Task: estimate the LAK on r2SCAN geometries result for a Ga atom (bonded to 5 O; 3.21 Å from the defect) at an O vacancy (charge 0; the missing O was bonded to 2 Ga and 1 Zn; nearest metals Zn at 1.6 Å, Ga at 1.7 Å, Ga at 1.7 Å, Ga at 3.2 Å and Ga at 3.7 Å) in amorphous Ga-Zn oxide (Ga:Zn = 5:1) (remark: such values missed their lab check; a learned potential made the glass).
Answer: C_Q (e²qQ/h) of ⁷¹Ga 8.7 MHz

Q: What does HSE06 on r2SCAN geometries give for a Ga atom (neighbours O at 1.93, 1.94, 1.95 and 2.09 Å; nearest metal Ga at 2.97 Å; 1.82 Å from the defect) with the most spin in its sphere at an O vacancy holding one H (charge 0; as H on metal; the missing O was bonded to 3 Ga; nearest metals Ga at 1.6 Å, Ga at 1.8 Å, Ga at 2.3 Å, Ga at 3.3 Å and Ga at 3.7 Å) in Ga2O3 in the amorphous state (remark: a learned potential made the glass; this form is never the stable one in HSE06)?
A: The s-channel spin population in the atom's projector augmented-wave sphere is 0.152 electrons, the n_p↑ − n_p↓ within the atomic PAW sphere is 0.096 electrons and the net spin of d character in the atom's projector augmented-wave sphere is 0.010 electrons.

Task: estimate the hybrid DFT (HSE06) result for an O vacancy near the interface of amorphous HfO2 on amorphous Al2O3 (3.0 Å into the amorphous Al2O3 from interface 1, at a site bonded to 3 Al) (remark: one site in one model; not converged with the cell's size; a lower structure may be missing; this method missed its lab check).
Answer: effective electron correlation energy, U_eff, of the defect in charge state +1 -0.83 eV

Task: estimate the DFT (r2SCAN) result for an O atom (bonded to 3 In; 2.92 Å from the defect) at an O vacancy holding one H (charge +1; as H on metal; the missing O was bonded to 3 Ga; nearest metals Ga at 1.7 Å, Ga at 1.9 Å, Ga at 2.2 Å, In at 3.2 Å and Ga at 3.7 Å) in amorphous In-Ga oxide (In:Ga = 1:2) (remark: not checked against measurements; a learned potential made the glass; includes a lasting rearrangement of the glass; without the cell's charged background, about 0.2 eV higher per unit of positive charge; with the core hole its sign may differ).
Answer: initial-state contribution to the O 1s binding energy shift from the average over O atoms in the defect-free film -0.02 eV and change in the atom's initial-state O 1s binding energy on introducing the defect 0.28 eV